trigonal AlGa2As3 [P3m1], under 2 GPa by PBEsol → cell volume per atom 22.2 Å³ per atom
cubic RuTaK2O6 [Fm-3m] by TM (remark: doubtful) → cell volume per atom 12.3 Å³ per atom
half-Heusler RhZrSb, ε_biax = +1.5% in the (110) plane, all other strains zero by r²SCAN → energy difference ΔE with respect to the unstrained lattice 9.362 meV atom⁻¹, mean in-plane normal stress in the tension-positive convention 4.760 GPa
cubic RuLaNaH6 [F-43m] by EV93 → mean electronic dielectric constant ε∞ 4.963, orientationally averaged refractive index in the long-wavelength limit 2.228, birefringence Δn (ne − no) 0.000
hexagonal PtSrP [P-6m2] by rSCAN → calculated bandgap 0.00 eV
2H-elemental silver by PBEsol+SOC → average DOS within approximately ±0.4 eV of the Fermi level 0.296 states/eV per atom
cubic Ni3Ta [Pm-3m] by SevenNet-l3i5 (machine-learned potential) → heat of formation -0.29 eV/atom
A15 IrV3, under uniaxial strain of -1.5% in the [001] direction by HSE06 (remark: without LO-TO splitting) → highest optical phonon frequency at Γ 341 1/cm
monoclinic PtSnZrSe6 [Cm] by r2SCAN+D3(BJ) → lowest ω_opt(Γ) (< 0 if imaginary) 52.40 1/cm
tetragonal InAlGa4Ni6 [I4/mmm] by HSE06 → cell volume per atom 12.5 Å³ per atom
ZrTiS4 [P-3m1] by PBEsol on HSE06 bands + SOC → μh,c (300 K) 89.91 cm²/(V s), μp normal to the strained plane at 300 K 89.91 cm²/(V s)
trigonal WZrS2Te2 [P3m1] by rVV10 → lowest ω_opt(Γ) (< 0 if imaginary) 20.34 1/cm
tetragonal zinc silicon nitride [I-42d], +1.2% equibiaxial strain in (001) by r²SCAN → energy difference ΔE with respect to the unstrained lattice 2.528 meV atom⁻¹, mean in-plane normal stress in the tension-positive convention 3.323 GPa
monoclinic Cu2RbCs3P2 [Pm] by HSE06 → calculated bandgap 1.50 eV
trigonal TiSc2SrO6 [P-3m1] by r²SCAN → heat of formation -3.30 eV/atom
Sc3CoIn2 [P4/mmm] by PBEsol+SOC → average DOS within approximately ±0.2 eV of the Fermi level 0.526 states/eV per atom, largest atomic spin magnetic moment 0.812 μB, max. abs. orbital moment on a single atom 0.038 μB